According to r2SCAN, a Ga atom (bonded to 4 O; 3.53 Å from the defect) at interstitial H (charge +1; as a hydroxyl; nearest metals In at 2.6 Å, In at 2.6 Å, Zn at 2.8 Å, In at 2.8 Å and Zn at 3.0 Å) in amorphous InGaZnO4 of low density (4.75 g/cm³) (remark: such values missed their lab check; a learned potential made the glass; the sign means little, as η is near 1) has a quadrupole coupling C_Q of ⁷¹Ga of -11.8 MHz and a field-gradient asymmetry η of 0.92.
At the LAK on r²SCAN geometries level, a Ga atom (bonded to 6 O; to 5 O without the defect; 2.40 Å from the defect) at interstitial H (charge -1; as a hydroxyl; nearest metals Ga at 2.4 Å, Ga at 2.4 Å, Ga at 2.8 Å, Ga at 3.2 Å and Ga at 3.4 Å) in Ga2O3 in the amorphous state (remark: such values missed their lab check; a learned potential made the glass; metals trap two of the electrons, and in HSE06 such forms are almost never as stable as charge +1; includes a lasting rearrangement of the glass) shows a quadrupole coupling C_Q of ⁷¹Ga of -14.3 MHz.